Computed values

When TlI (Fm-3m) is calculated with AM05, the calculated band gap is 1.89 eV. In experiments on TlI (Cmcm), the band gap is 2.8 eV.